Simulation summary

Task: estimate the LAK on r²SCAN geometries result for a Zn atom (neighbours O at 1.89, 1.91 and 2.05 Å; H at 1.82 Å; nearest metal Zn at 3.17 Å; 1.82 Å from the defect) at an O vacancy with one H 2.7 Å away (charge 0; as H on metal; the missing O was bonded to 1 In, 1 Ga and 1 Zn; the metals nearest to the vacant site are In at 2.0 Å, Zn at 2.1 Å, Zn at 2.3 Å, Zn at 3.1 Å and In at 3.2 Å) in amorphous InGaZnO4 (remark: a learned potential made the glass; the structure isn't a minimum in HSE06; it may ionize in a larger cell; this form is never the stable one in HSE06).
Answer: net s spin on the atom (in its PAW sphere) 0.002 electrons, net p spin on the atom (in its PAW sphere) 0.009 electrons and net d spin on the atom (in its PAW sphere) 0.004 electrons

Q: What does HSE06 on r²SCAN geometries give for an H atom (neighbours Ga at 1.55 Å (which has 3 O); nearest O at 2.40 and 2.58 Å) at an O vacancy holding one H (charge 0; as H on metal; the missing O was bonded to 2 Ga and 1 Zn; nearest metals Ga at 1.7 Å, Zn at 2.0 Å, Ga at 2.3 Å, Zn at 3.2 Å and Ga at 3.3 Å) in amorphous In-Ga-Zn oxide (In:Ga:Zn = 1:3:6) (remark: a learned potential made the glass; this form is never the stable one in HSE06)?
A: The net s spin on the atom (in its PAW sphere) is 0.001 electrons.

Task: estimate the HSE06 on r²SCAN geometries result for an H atom (neighbours Ga at 1.68 Å (which has 4 O), Ga at 1.89 Å (4 O); nearest O at 2.56 and 2.60 Å) at an O vacancy holding one H (charge 0; as H on metal; the missing O was bonded to 2 In and 1 Ga; nearest metals Ga at 1.6 Å, In at 1.7 Å, Ga at 3.3 Å, In at 3.4 Å and Zn at 3.5 Å) in amorphous indium gallium zinc oxide with an atomic ratio of In:Ga:Zn = 2:1:2 (remark: a learned potential made the glass; it may ionize in a larger cell; this form is never the stable one in HSE06).
Answer: net s spin on the atom (in its PAW sphere) 0.022 electrons

Q: What does HSE06 on r²SCAN geometries give for a Ga atom (neighbours O at 1.82, 1.83, 1.85 and 1.85 Å; nearest metal Zn at 2.74 Å; 4.88 Å from the defect) at an O vacancy holding one H (charge 0; as H on metal; the missing O was bonded to 2 Ga and 1 Zn; nearest metals Zn at 1.6 Å, Ga at 1.9 Å, Ga at 2.1 Å, Zn at 3.1 Å and Zn at 3.5 Å) in amorphous gallium-zinc oxide (1:2 Ga:Zn) (remark: a learned potential made the glass; this form is never the stable one in HSE06)?
A: The net s spin on the atom (in its PAW sphere) is 0.003 electrons, the net p spin on the atom (in its PAW sphere) is 0.005 electrons and the net d spin on the atom (in its PAW sphere) is 0.002 electrons.

Q: What does LAK on r²SCAN geometries give for an In atom (neighbours O at 2.06, 2.08, 2.11 and 2.26 Å; nearest metal In at 2.97 Å; 1.98 Å from the defect) at an O vacancy holding one H (charge 0; as H on metal; the missing O was bonded to 2 In and 2 Zn; nearest metals Zn at 1.9 Å, In at 2.0 Å, In at 2.0 Å, Zn at 2.3 Å and Zn at 3.1 Å) in amorphous indium gallium zinc oxide with an atomic ratio of In:Ga:Zn = 5:1:6 (remark: a learned potential made the glass; it may ionize in a larger cell; this form is never the stable one in HSE06)?
A: The net s spin on the atom (in its PAW sphere) is 0.008 electrons, the net p spin on the atom (in its PAW sphere) is 0.010 electrons and the net d spin on the atom (in its PAW sphere) is 0.005 electrons.

Task: estimate the HSE06 on r²SCAN geometries result for an O atom (neighbours Ga at 1.90 Å (which has 4 O), Zn at 1.94 Å (4 O), Ga at 2.13 Å (5 O), Ga at 2.30 Å (4 O); 2.84 Å from the defect) at an O vacancy with one H 2.7 Å away (charge 0; as H on metal; the missing O was bonded to 1 In, 1 Ga and 2 Zn; the metals nearest to the vacant site are Ga at 1.7 Å, In at 2.0 Å, Zn at 2.8 Å, Zn at 3.0 Å and Zn at 3.0 Å) in amorphous indium gallium zinc oxide with an atomic ratio of In:Ga:Zn = 3:1:2 (remark: a learned potential made the glass; it may ionize in a larger cell; this form is never the stable one in HSE06).
Answer: net s spin on the atom (in its PAW sphere) 0.004 electrons and net p spin on the atom (in its PAW sphere) 0.054 electrons

Task: estimate the HSE06 on r²SCAN geometries result for an In atom (neighbours O at 2.09, 2.12, 2.17, 2.24 and 2.25 Å; nearest metal Ga at 2.97 Å; 6.62 Å from the defect) at an O vacancy holding one H (charge 0; as H on metal; the missing O was bonded to 2 In and 2 Zn; nearest metals Zn at 1.9 Å, In at 2.3 Å, In at 2.3 Å, Zn at 2.5 Å and Zn at 3.1 Å) in amorphous indium gallium zinc oxide with an atomic ratio of In:Ga:Zn = 3:1:1 (remark: a learned potential made the glass; it may ionize in a larger cell; this form is never the stable one in HSE06).
Answer: net s spin on the atom (in its PAW sphere) 0.003 electrons, net p spin on the atom (in its PAW sphere) 0.001 electrons and net d spin on the atom (in its PAW sphere) 0.000 electrons

Q: What does r2SCAN give for an O atom (neighbours Ga at 1.93 Å (which has 4 O), In at 2.10 Å (3 O), In at 2.10 Å (5 O), Zn at 2.30 Å (5 O); 3.19 Å from the defect) at an O vacancy holding one H (charge 0; as H on metal; the missing O was bonded to 3 In and 1 Zn; nearest metals In at 1.9 Å, In at 2.4 Å, Zn at 2.5 Å, In at 2.6 Å and Zn at 3.6 Å) in amorphous indium gallium zinc oxide with an atomic ratio of In:Ga:Zn = 4:2:3 (remark: a learned potential made the glass; it may ionize in a larger cell; this form is never the stable one in HSE06)?
A: The net s spin on the atom (in its PAW sphere) is 0.007 electrons and the net p spin on the atom (in its PAW sphere) is 0.049 electrons.

Task: estimate the r2SCAN result for an O atom (neighbours Ga at 1.86 Å (which has 4 O), Ga at 1.88 Å (4 O), Ga at 1.92 Å (2 O); 2.72 Å from the defect) at an O vacancy with one H 2.1 Å away (charge 0; as H on metal; the missing O was bonded to 2 Ga; the metals nearest to the vacant site are Ga at 1.2 Å, Ga at 2.2 Å, Ga at 3.2 Å, Ga at 3.5 Å and Ga at 3.5 Å) in amorphous Ga2O3 (remark: a learned potential made the glass; this form is never the stable one in HSE06).
Answer: net s spin on the atom (in its PAW sphere) 0.006 electrons and net p spin on the atom (in its PAW sphere) 0.022 electrons

Q: What does r2SCAN give for an O atom (neighbours Zn at 2.07 Å (which has 4 O), In at 2.10 Å (3 O), In at 2.13 Å (5 O), In at 2.27 Å (6 O); 4.04 Å from the defect) at an O vacancy holding one H (charge 0; as H on metal; the missing O was bonded to 3 In; nearest metals In at 2.1 Å, In at 2.2 Å, In at 2.8 Å, In at 2.9 Å and In at 3.5 Å) in amorphous In-Zn oxide (In:Zn = 2:1) (remark: a learned potential made the glass; the structure isn't a minimum in HSE06; this form is never the stable one in HSE06)?
A: The net s spin on the atom (in its PAW sphere) is 0.007 electrons and the net p spin on the atom (in its PAW sphere) is 0.094 electrons.

Q: What does LAK on r²SCAN geometries give for an In atom (neighbours O at 2.02, 2.05, 2.09 and 2.18 Å; nearest metal Ga at 3.10 Å; 2.2 Å from the defect) at an O vacancy with one H 3.1 Å away (charge 0; as H on metal; the missing O was bonded to 1 In and 2 Ga; the metals nearest to the vacant site are Ga at 1.9 Å, Ga at 2.2 Å, In at 2.2 Å, Ga at 2.6 Å and Ga at 3.5 Å) in amorphous indium-gallium oxide (1:1 In:Ga) (remark: a learned potential made the glass; it may ionize in a larger cell; this form is never the stable one in HSE06)?
A: The net s spin on the atom (in its PAW sphere) is 0.015 electrons, the net p spin on the atom (in its PAW sphere) is 0.013 electrons and the net d spin on the atom (in its PAW sphere) is 0.007 electrons.

Task: estimate the LAK on r²SCAN geometries result for a Ga atom (neighbours O at 1.83, 1.85, 1.89 and 1.94 Å; nearest metal Ga at 3.13 Å; 4.45 Å from the defect) at an O vacancy (charge +1; the missing O was bonded to 2 Ga and 1 Zn; nearest metals Ga at 1.7 Å, Ga at 2.5 Å, Zn at 2.6 Å, Ga at 2.9 Å and Ga at 3.5 Å) in amorphous In-Ga-Zn oxide (In:Ga:Zn = 1:4:1) (remark: a learned potential made the glass; it may ionize in a larger cell; this form is never the stable one in HSE06).
Answer: net s spin on the atom (in its PAW sphere) 0.009 electrons, net p spin on the atom (in its PAW sphere) 0.006 electrons and net d spin on the atom (in its PAW sphere) 0.001 electrons

Task: estimate the HSE06 on r²SCAN geometries result for a Ga atom (neighbours O at 1.89, 1.90, 1.92 and 2.31 Å; nearest metal Ga at 2.70 Å; 2.25 Å from the defect) with the most spin in its sphere at an O vacancy holding one H (charge 0; as H on metal; the missing O was bonded to 2 Ga and 1 Zn; nearest metals Zn at 1.7 Å, Ga at 1.8 Å, Ga at 2.2 Å, Zn at 3.8 Å and Zn at 3.8 Å) in amorphous gallium-zinc oxide (2:1 Ga:Zn) (remark: a learned potential made the glass; the structure isn't a minimum in HSE06; it may ionize in a larger cell; this form is never the stable one in HSE06).
Answer: net s spin on the atom (in its PAW sphere) 0.173 electrons, net p spin on the atom (in its PAW sphere) 0.111 electrons and net d spin on the atom (in its PAW sphere) 0.004 electrons

Q: What does r2SCAN give for a Ga atom (neighbours O at 1.88, 1.88 and 1.94 Å; H at 1.61 and 2.03 Å; nearest metal Ga at 3.00 Å; 1.61 Å from the defect) at an O vacancy holding two H (charge +1; as two H on metals; the missing O was bonded to 2 Ga and 1 Zn; nearest metals Ga at 1.8 Å, Ga at 2.2 Å, Zn at 2.3 Å, Ga at 2.9 Å and Ga at 3.2 Å) in amorphous gallium-zinc oxide (5:1 Ga:Zn) (remark: a learned potential made the glass; the structure isn't a minimum in HSE06; this form is never the stable one in HSE06)?
A: The net s spin on the atom (in its PAW sphere) is -0.010 electrons, the net p spin on the atom (in its PAW sphere) is 0.000 electrons and the net d spin on the atom (in its PAW sphere) is 0.022 electrons.

Task: estimate the r2SCAN result for an O atom (neighbours Zn at 1.98 Å (which has 4 O), In at 2.08 Å (4 O), Ga at 2.20 Å (4 O), In at 2.39 Å (6 O); 1.7 Å from the defect) at an O vacancy with one H 4.0 Å away (charge 0; as H on metal; the missing O was bonded to 2 In and 2 Ga; the metals nearest to the vacant site are In at 1.7 Å, Zn at 1.8 Å, Ga at 2.2 Å, Ga at 3.2 Å and Ga at 3.6 Å) in amorphous In-Ga-Zn oxide (In:Ga:Zn = 2:3:1) (remark: a learned potential made the glass; it may ionize in a larger cell; this form is never the stable one in HSE06).
Answer: net s spin on the atom (in its PAW sphere) 0.006 electrons and net p spin on the atom (in its PAW sphere) 0.093 electrons